First-principles data

When the Si_i defect in MoGa2O6 (P42/mnm) is calculated with r2SCAN, the binding energy of one added Si atom is 4.72 eV, the volume that one added Si atom takes up is 19.1 Å³ and the change of the cell's net moment with one Si atom added is 4 μB. We ran r2SCAN on the Si_i defect in Zr4SiC3 (P63/mmc) (remark: with the framework broken) and found that its binding energy of one added Si atom is 0.20 eV. We ran r2SCAN on interstitial Si in SrHfO3 (Pnma) (remark: for that concentration alone) and found that its binding energy of one added Si atom is -6.71 eV. When the Si_i defect in ZnCd5O6 (C2/m) is calculated with r2SCAN (remark: may include the filling of a band), the binding energy of one added Si atom is 0.02 eV. We ran r2SCAN on the Si_i defect in Ta2Zr3C5 (R-3m) and found that its binding energy of one added Si atom is -5.35 eV, its volume that one added Si atom takes up is 18.0 Å³ and its change of the cell's net moment with one Si atom added is 0.00 μB. When the Si_i defect in Al5Ni2Ho (Immm) is calculated with r2SCAN (remark: 4f moments left out), the binding energy of one added Si atom is -1.49 eV, the volume that one added Si atom takes up is 16.5 Å³ and the change of the cell's net moment with one Si atom added is 0.00 μB. When interstitial Si in AlHf4N3 (P63/mmc) is calculated with r2SCAN, the binding energy of one added Si atom is -0.64 eV, the volume that one added Si atom takes up is 5.4 Å³ and the change of the cell's net moment with one Si atom added is 0.00 μB. We ran r²SCAN+rVV10 on the Si_i defect in Hg2MgSe2S (Cmc21) (remark: with the framework broken) and found that its binding energy of one added Si atom is -1.77 eV.